Calculated properties

## InGa3Se4 (P21/m), neutral In vacancy, 32-atom cell
r²SCAN+D3(BJ)-ATM results
remark: doubtful: the moment doesn't fit the electron count, so bands are partly filled on this k-mesh
net spin moment of the cell: 0.873 μB
largest spin moment on one atom: 0.152 μB

## yttrium niobate (P2/c), (001) surface, thickness t = 5.3 Å
SCAN results
ionization potential: 7.58 eV